First-principles data

[PBEsol] NbTaO5 (Pm, No. 6), +2% [001] uniaxial strain, lateral dimensions fixed: calculated smallest direct gap = 2.715 eV
[HSE06@PBE] hexagonal AlYO3, uniaxial strain ∥ [1-100]: -0.8%: calculated smallest direct gap = 5.771 eV